Computed values

Task: estimate the DFT-LDA result for Ir13Cr3 (No. 38).
Answer: calculated band gap 0.00 eV